Calculated properties

Compound; Symmetry; Case; Functional; Result
YZrCoNiAl; Pmm2; 2/2 superlattice; DFT-r2SCAN; Ni–neighbour distance averaged over the 10 closest atoms 2.740 Å
CoNiSi2; P21/m; 4/4 superlattice; DFT-PBEsol; "Ni–neighbour distance averaged over the 10 closest atoms 2.474 Å; Co–neighbour distance averaged over the 10 closest atoms 2.470 Å"